crystal & symmetry & case & method & result \\
\hline
CdSiN2 & Pna21 & - & derived from a search for surface states (r2SCAN) & share of the crystal's semilocal gap that the face keeps 76 % \\
PtSr$_{2}$As$_{2}$ & Cmc2$_{1}$ & - & r2SCAN & formation energy -1.2 eV/atom \\
InAu & Pnma & - & r2SCAN & shear modulus 20 GPa; Young's modulus 55 GPa \\
Ga$_{2}$Si$_{2}$O$_{7}$ & C2/m & neutral O vacancy, O-rich conditions & r2SCAN & formation energy 4.5 eV \\